ScNbCl8 (space group P2, monoclinic) was studied in SevenNet-l3i5+D3(BJ) (machine-learned potential), where its shear modulus (Hill average) equals 6.70 GPa and its Young's modulus (Hill average) equals 16.76 GPa.
Within Stillinger-Weber (force field), Hg4SSeTe2 (space group P-42m, tetragonal) is found to have a shear modulus (Hill average) of 16.55 GPa, a Young's modulus (Hill average) of 44.62 GPa, an elastic constant C11 of 65.02 GPa, an elastic constant C12 of 39.28 GPa, an elastic constant C13 of 41.48 GPa and an elastic constant C33 of 66.59 GPa.